MgZnZrTiN4 (#10) by AM05 (remark: doubtful: it includes the strain energy of another functional's geometry) => ΔH_mix relative to Mg2ZrTiN4 (P2/m) and Zn2ZrTiN4 (P2/m) -9.239 meV atom⁻¹